With r2SCAN+rVV10, we obtain for BaPd₃Bi (Imma) a reflectivity (450 nm) of 48 %, a reflectivity (550 nm) of 50 %, a reflectivity (633 nm) of 51 % and a reflectivity (650 nm) of 51 %. Calculations on Li₂SnF₆ (P4₂/mnm) with HSE yield a calculated electronic band gap of 7.72 eV.